We ran PET-MAD-S 1.6 (machine-learned potential) on tetragonal BaPt4Al4 [I4/m, no. 87] and found that its bulk modulus B is 111 GPa.

When tetragonal La2Co3CuAs4 [P-4m2, no. 115] is calculated with PET-OMat-S (machine-learned potential), the bulk modulus B is 112 GPa.

We ran MACE-MPA-0 (machine-learned potential) on tetragonal Pt2Ni2CuRu3 [I4mm, no. 107] and found that its bulk modulus B is 225 GPa.

When monoclinic Cd2Hg2ZnSe5 [Cm, no. 8] is calculated with MACE-MPA-0 (machine-learned potential), the bulk modulus B is 42 GPa.

When tetragonal Hf2PdCu [P4/mmm, no. 123] is calculated with PET-MAD-S 1.6 (machine-learned potential), the bulk modulus B is 136 GPa.

We ran rVV10 on monoclinic HfZrS2Te2 [P2/m, no. 10] and found that its bulk modulus B is 32 GPa.

When tetragonal LaAc [P4/mmm, no. 123] is calculated with MACE-MPA-0 (machine-learned potential), the bulk modulus B is 23 GPa.

We ran GGA-PBEsol on orthorhombic Sc3As2Se [Immm, no. 71] and found that its bulk modulus B is 92 GPa.

We ran PET-OMat-S (machine-learned potential) on tetragonal Fe3Pd2 [P4/mmm, no. 123] and found that its bulk modulus B is 154 GPa.

When cubic La4O [Pm-3m, no. 221] is calculated with GGA-PBEsol, the bulk modulus B is 51 GPa.

We ran PET-OMAD-S (machine-learned potential) on trigonal NbTi2SiC4 [P3m1, no. 156] and found that its bulk modulus B is 176 GPa.

When orthorhombic NbPtAu [Cmcm, no. 63] is calculated with SevenNet-l3i5 (machine-learned potential), the bulk modulus B is 196 GPa.